According to an optimally tuned hybrid (PBE-based), Li2MgHfO4 [P2/c] has a tuned short-range Fock exchange fraction α of 30.9 % and a ⟨r²⟩ − ⟨r⟩² of the Wannier function used for tuning of 0.97 Å².

At the r²SCAN level, Ba1 Bi1 O6 Tl1 W1 [R3, #146] shows an electronic contribution to the dielectric constant from r2SCAN of 5.83.

According to HSE, Bi2 Mn4 O17 [P-1, #2] has a calculated E_g (direct) of 2.27 eV and a calculated E_gap with SO coupling of 2.19 eV.

According to HSE06+D3, SrCaPI [R3m] has a magnetic moment of 0.00 μB per atom.

According to r²SCAN, a Ni3 O8 V2(100) slab [P4332, #212] has an ionization potential (IP) of 6.25 eV.

In the lab, O3 W1 (P21/c) shows a smallest direct gap of 3.5 eV (direct optical gap, photoelectrochemical). At the HSE level, O3 W1 [Fd-3m, #227] shows a calculated E_g (direct) of 4.27 eV.

According to r²SCAN, N4 O4 Ti6 Tl1 [P-1, #2] has a crystallographic density D_x of 5.69 g/cc, an energy above the convex hull of competing phases of 67 meV atom⁻¹, an atomization energy per atom of 6.35 eV atom⁻¹ and a D(E_F) of 0.41 per eV per atom.

At the r2SCAN, against HSE06's band edges level, Na on Ca's site in BaCa2O3 [P-3m1] shows an energy separation between the deepest defect level and the nearest band edge of 0.82 eV and an acceptor ionisation energy (E_A − E_V) of 0.82 eV.

According to r²SCAN, Ni2AlSi3 [P-3m1] has a crystallographic density D_x of 4.32 g/cc, an energy above the convex hull of competing phases of 159 meV atom⁻¹, an atomization energy per atom of 4.80 eV atom⁻¹ and a D(E_F) of 0.20 per eV per atom.

At the HSE level, As2 Be3 [I-42d, #122] shows a mean atomic volume of 14.6 Å³/atom.

According to r²SCAN, the (401) surface of ScPd7 [Cmmm] has a surface formation energy of 1.75 J/m^2.

At the r²SCAN level, Li3 Sb1 Te3 [Pna21, #33] shows a magnetic moment of 0.00 μB per atom.

At the r²SCAN level, a Cd1 O1 Zr2(10-11) slab [P63/mmc, #194] shows a vacuum work function of 3.67 eV.

At the r²SCAN level, interstitial N in CaAl3 [R-3m] shows an E_b of one added N atom of 1.63 eV, a relaxation volume Ω_rel of an interstitial nitrogen atom of 1.3 Å3 and a M_tot(host cell + one N atom) − M_tot(host cell) of 0.00 μB.

At the r²SCAN level, Cu2 O4 Pb1 [I41/a, #88] shows a crystallographic density D_x of 7.92 g/cc, an energy above the convex hull of competing phases of 27 meV atom⁻¹, an atomization energy per atom of 3.96 eV atom⁻¹ and a D(E_F) of 0.31 per eV per atom.

At the r²SCAN level, Ge1 Si5 Ta3 [C2, #5] shows a crystallographic density D_x of 9.51 g/cc, an energy above the convex hull of competing phases of 31 meV atom⁻¹, an atomization energy per atom of 6.08 eV atom⁻¹ and a D(E_F) of 0.33 per eV per atom.